Computed values

## gallium aluminum phosphide Ga2AlP3 [Cm, monoclinic], biaxially strained by +2% in the (010) plane
mBJ results
directionally averaged hole effective mass (harmonic mean): 0.379 m0